Calculated properties

Task: estimate the r²SCAN result for Y4HfN5 (space group C2/m, monoclinic).
Answer: magnetic moment 0.00 μB per atom

Task: estimate the r²SCAN result for K4ZnAs2 (space group R-3m, rhombohedral).
Answer: magnetic moment 0.00 μB per atom

Q: What does rev-vdW-DF2 give for Y8C3O (space group R-3m)?
A: The magnetic moment is 0.00 μB per atom.

Task: estimate the r²SCAN result for AlB2-type WB2 (space group P6/mmm).
Answer: magnetic moment 0.00 μB per atom

Task: estimate the r²SCAN result for V5SiC2 (space group I4/mcm, tetragonal).
Answer: magnetic moment 0.00 μB per atom

Q: What does r2SCAN+rVV10 give for ZrMnGe (space group Pnma, orthorhombic)?
A: The magnetic moment is 0.00 μB per atom.

Q: What does HSE give for NaAg7Ta4Nb4O24 (space group I4mm, tetragonal)?
A: The magnetic moment is 0.00 μB per atom.

Q: What does r²SCAN give for Eu3H (space group P6_3/mcm, hexagonal)?
A: The magnetic moment is 0.00 μB per atom.

Q: What does r²SCAN give for Hg2TeO5 (space group Pna2_1, orthorhombic)?
A: The magnetic moment is 0.00 μB per atom.

Q: What does r2SCANh give for BaCa7Ge16O40 (space group Cm)?
A: The magnetic moment is 0.00 μB per atom.

Q: What does r²SCAN give for Sc3Pt2In3 (space group Cmcm, orthorhombic)?
A: The magnetic moment is 0.00 μB per atom.

Q: What does r²SCAN give for CaAlSiH (space group P3m1, trigonal)?
A: The magnetic moment is 0.00 μB per atom.